Simulation summary

[r²SCAN+rVV10] film of Ti2N(110) (P4_2/mnm) on ZrO2(111) (Fm-3m) (remark: this method failed a lab check: work of separation): separation work = 2.35 J/m2
[r²SCAN+rVV10] film of Ni2Si(001) (Pnma) on ZnTe(110) (F-43m) (remark: this method failed a lab check: work of separation): separation work = 1.34 J/m2
[r²SCAN+rVV10] film of BN(0001) (P6_3/mmc) on NaAlF4(010) (Cmcm): separation work = 0.29 J/m2, shortest interatomic distance across the interface = 2.86 Å, interface dipole potential = 0.14 eV
[r²SCAN+rVV10] film of Ru(10-10) (P6_3/mmc) on Bi2GeO5(110) (Cmc2_1) (remark: this method failed a lab check: work of separation): separation work = 1.76 J/m2
[r²SCAN+rVV10] film of NbO2(100) (I4_1/a) on SrZnO2(001) (Pnma): separation work = 2.36 J/m2, shortest interatomic distance across the interface = 1.88 Å, interface dipole potential = 0.98 eV
[r²SCAN+rVV10] film of LiTl(110) (Pm-3m) on RuGe(110) (P2_13) (remark: this method failed a lab check: work of separation): separation work = 1.99 J/m2
[r²SCAN+rVV10] film of Nb(110) (Im-3m) on LiTaO3(11-20) (R3c) (remark: this method failed a lab check: work of separation): separation work = 2.43 J/m2
[r²SCAN+rVV10] film of Rb2PtS2(011) (Immm) on Zn2SnO4(010) (Imma) [spinel (110)]: separation work = 1.03 J/m2, shortest interatomic distance across the interface = 2.59 Å, interface dipole potential = -2.58 eV
[r²SCAN+rVV10] film of La(0001) (P6_3/mmc) on RbTbSe2(0001) (R-3m) (remark: this method failed a lab check: work of separation): separation work = 0.19 J/m2
[r²SCAN+rVV10] film of PbS(110) (Fm-3m) on Bi2Sn2O7(110) (Fd-3m): separation work = 0.42 J/m2, shortest interatomic distance across the interface = 2.29 Å, interface dipole potential = 0.21 eV
[r²SCAN+rVV10] film of Ca2ZnN2(110) (I4/mmm) on BiO2(001) (C2/c): separation work = 1.80 J/m2, shortest interatomic distance across the interface = 2.14 Å, interface dipole potential = -1.79 eV
[r²SCAN+rVV10] film of SrHfO3(001) (Pnma) on HgCdTe2(100) (P-4m2) [zincblende (110)]: separation work = 0.63 J/m2, shortest interatomic distance across the interface = 2.21 Å, interface dipole potential = -0.41 eV